First-principles data

compound & symmetry & theory & remark & highest zone-center phonon frequency [cm⁻¹] \\
\hline
Zn$_{4}$RhNi & #139 & PET-OMat-S (machine-learned potential) & without LO-TO splitting & 282 \\